First-principles data

clean m-HfO<sub>2</sub>(001), F atom (in F3Si; bonded to Si, and to Hf of the surface) of reacted SiF4 (split into F3Si (on Hf and O) and F (on Hf)), at a coverage of 0.95/nm² by r2SCAN+rVV10 (remark: the surface is metastable, as it has a lower form; other products may be lower) => fluorine–silicon bond length 1.62 angstrom, length of the F-Hf bond to the substrate 2.32 angstrom, height z (z = 0 at the top heavy atom of the adsorbate-free surface) 0.9 angstrom